According to HSE06 on r²SCAN+rVV10 geometries, rock salt AlN with Be on 12.5% of the cation sites and Zr on 12.5% of the cation sites (stress-free, one quasi-random Al36Be6Zr6N48 cell) (remark: not checked against measurements) has a valence band offset relative to the wurtzite phase (anion-aligned) of 0.21 eV and an E<sub>CBM</sub> − E<sub>CBM</sub>(wurtzite), aligned at the anions of -0.13 eV.

According to HSE06 on r²SCAN+rVV10 geometries, AlN, layered hexagonal, buckling suppressed by constraint, cation-site dopants Sr (8.33%) and Hf (8.33%) (0 GPa, Al<sub>40</sub>Sr<sub>4</sub>Hf<sub>4</sub>N<sub>48</sub> quasirandom supercell, single configuration) (remark: not checked against measurements) has a valence band offset relative to the wurtzite phase (anion-aligned) of 0.49 eV and an E<sub>CBM</sub> − E<sub>CBM</sub>(wurtzite), aligned at the anions of 0.30 eV.

According to HSE06 on r²SCAN+rVV10 geometries, rock salt Zn0.67Mg0.33O with La on 8.33% of the cation sites and compensating vacancies on 4.17% of the cation sites (stress-free, one quasi-random Zn26Mg16La4O48 cell) (remark: not checked against measurements) has a valence band offset relative to the wurtzite phase (anion-aligned) of 0.15 eV and an E<sub>CBM</sub> − E<sub>CBM</sub>(wurtzite), aligned at the anions of 0.46 eV.

According to HSE06 on r²SCAN+rVV10 geometries, flat-constrained layered hexagonal AlN with 8.33% P substitution on the anion sublattice (Al<sub>48</sub>P<sub>4</sub>N<sub>44</sub> supercell, cell shape and volume relaxed to zero stress) (remark: not checked against measurements) has a valence band offset relative to the wurtzite phase (anion-aligned) of 0.73 eV and an E<sub>CBM</sub> − E<sub>CBM</sub>(wurtzite), aligned at the anions of -0.03 eV.